{"compound": "CaPt3P2F2", "space_group": "C2/m", "method": "r2SCAN", "density [g/cm³]": 9.64, "energy above the convex hull of competing phases [meV atom⁻¹]": 93, "cohesive energy of the solid [eV per atom]": 5.30, "density of states at the Fermi energy [per eV per atom]": 0.24}
{"compound": "Zn3TeS2", "space_group": "Cc", "method": "HSE06", "calculated min. direct gap [eV]": 2.58}